[r2SCAN+rVV10] single zirconium adatom on suspended monolayer PtSe2 (1T polytype) without defects, at the saddle point for penetration through the sheet (remark: the spin state depends on the k-mesh): Hirshfeld moment of Zr = 0.86 μB, net spin moment = 2 μB
[r2SCAN+rVV10] Zr/1T-SnS2 monolayer with one upper-face S monovacancy (one Zr atom, no substrate), adsorbed from above: Hirshfeld moment of Zr = 0.00 μB, net spin moment = 0 μB
[r2SCAN+rVV10] one Zr adatom on free-standing monolayer 1H-MoS2 with a 21.8° pentagon-heptagon tilt boundary containing S-S bonds, at its energetically most favourable site (remark: the spin state depends on the k-mesh): Hirshfeld moment of Zr = 0.06 μB, net spin moment = 4 μB